Simulation summary

Formula  Space group  Case  Theory  Remark  Result
Ge(111), with one H on each top Ge atom, after adsorbing 0.8 HF per nm²  -  1.25 nm² cell  RPBE//r2SCAN+rVV10  a rebuilt layer, which a real surface needn't reach; r2SCAN+rVV10 missed its lab check on level shifts  vacuum-level shift ΔE_vac from the unmodified surface, with the slab-interior potential as reference 0.48 eV
clean TiN(100)  -  surface Ti atom (bonded to 5 N, and to Cl of the adsorbate; level with the adsorbate-free surface's top heavy atom; one of 3 alike) beside reacted GaCl3 (split into ClGa (on Ti) and 2 × Cl (on Ti)), 0.86 nm⁻² coverage  r2SCAN on r2SCAN+rVV10 geometries  other products may be lower  Bader atomic charge q(Ti) in the electronic ground state 1.91 e; Bader charge on Ti in the core-hole state, including the charge of the hole 1.53 e; CLS_max − CLS_min for Ti 2p3/2 over like atoms (initial state) 0.08 eV
BiSbTe3  P2/m  interstitial Ta, an ordered alloy  r2SCAN+rVV10 with HSE06 band edges  an unsure finite-size correction; a lower state may be missing; a charge may not be stable; such peaks were too low in GaN; this method missed its lab check on levels  peak emission energy Eem for hole capture at charge +2 (if radiative) 0.26 eV
cubic Cu (copper)  Fm3̄m, No. 225  Mn-S complex formed by replacing two Cu atoms with one Mn and one S, cell with 108 lattice sites, actual separation 2.50 Å, nominal site separation 2.53 Å, 4 mutual host neighbours  r2SCAN meta-GGA  -  nearest S–Cu separation 2.56 angstrom; offset Δr(S) from the lattice site 0.00 angstrom
bare α-Al2O3(1-102)  -  ordered monolayer of C6H6O (R-OH → RO* + H*, R = phenyl, H* on a surface anion), 4.11 molecules per nm², 2 per cell  rev-vdW-DF2  this kind of calculation missed its lab check; such tilts were far too large  mean θ_tilt (tail axis to surface normal) 35.5 degrees
dissociation of adsorbed cyclo[C(CH₃)CCCHCH(O)] into cyclo[C(CH₂)CCCHCH(O)]* and H* on Ir(100)  -  -  harmonic transition-state theory on optB88-vdW//rev-vdW-DF2  the same calculation in rev-vdW-DF2 missed its lab check on barriers  log10 of the forward rate constant in s⁻¹ at 200 °C 5.6; log10 of the forward rate constant in s⁻¹ at 300 °C 6.9; log10 of the forward rate constant in s⁻¹ at 400 °C 7.8; lg(k_rev/s⁻¹) at 300 °C, site-normalised, unit coverages 6.0
α-cristobalite SiO2(101) with 4.9 single silanols per nm²  -  band of the umbrella of CH3 bonded to C (one mode per cell) at the reacting site after the step Hf-O-H* + ZnEt2 → Hf-O-ZnEt* + C2H6 (earlier: HfCl4 binds at O-H and loses Cl as HCl, then H2O replaces the grafted group's Cl with OH, releasing HCl (three times)), 1.6 nm² cell  DFT (PBEsol)  not checked against measurements; another conformer than in r2SCAN+rVV10; the product may have lower forms; rough, from few k-points  integrated IR absorption intensity per cell, summed over both in-plane polarisations 0.4 km/mol
Ce-doped polar orthorhombic Hf₀.₅Zr₀.₅O₂ (Pca2₁) with Ce on 12.5% of cation sites  -  film orientation (111), -2% biaxial strain, single quasi-random Hf₁₄Zr₁₄Ce₄O₆₄ supercell, lowest unconstrained path located for switching 32 formula units  HSE06 on r2SCAN+rVV10 geometries  -  calculated energy gap (at the transition state) 4.01 eV